r2SCAN+rVV10 run on Ba0.257Pb0.743Te in Fm-3m, random mixed crystal finished: heat of formation = -0.88 eV atom⁻¹
r2SCAN+U run on Y0.75Lu0.25NiO3 in Pnma, random mixed crystal finished: heat of formation = -2.50 eV atom⁻¹
r2SCAN+U run on Mn0.75V0.25O2 in Pnma, random mixed crystal finished: heat of formation = -1.98 eV atom⁻¹
r2SCAN run on Mo0.25Al0.75N in P63mc, random mixed crystal finished: heat of formation = -1.11 eV atom⁻¹